Compound, Symmetry, System, Method, Remark, Result
Mg2Nb2Sc, I4/mmm, -, DFT-PBEsol, without LO-TO splitting, highest-frequency Γ mode without LO–TO splitting 249 cm⁻¹
MgCo6GaC2, Fm-3m, spins ferromagnetic, WC, -, electronic density of states near the Fermi level (within about 0.2 eV) 0.755 states/eV per atom; near-EF spin polarization -19.88 %; largest on-site spin moment 0.130 μ_B
Ge10SiC, Cm, -, rMS-RPBEl, -, electronic density of states near the Fermi level (within about 0.4 eV) 0.088 states/eV per atom
orthorhombic Ca3TiN3, No. 63, -, DFT (LDA), -, electronic density of states near the Fermi level (within about 0.4 eV) 0.224 states/eV per atom
rhombohedral Ta7Li6, No. 166, -, PET-OMAD-S (machine-learned potential), -, bulk modulus B 97 GPa
rhombohedral ordered Sn0.6Si0.4, No. 160, -0.8% uniaxial deformation along [11-20], PET-OMAD-S (machine-learned potential), -, "total energy per atom referenced to zero strain 0.408 meV atom⁻¹; uniaxial stress (+ tensile, − compressive) -0.560 GPa"
orthorhombic Cr2Ir, No. 63, -3% (001) biaxial strain, PBEsol+DMFT, -, theoretical Eg 0.00 eV
Mg2Cd3Hg3Se2Te6, P1, -, DFT-PBEsol, -, E_f -0.41 eV atom⁻¹